DFT results

Ba6Ga2O10 in I4/m by HSE06 -> calculated band gap 4.21 eV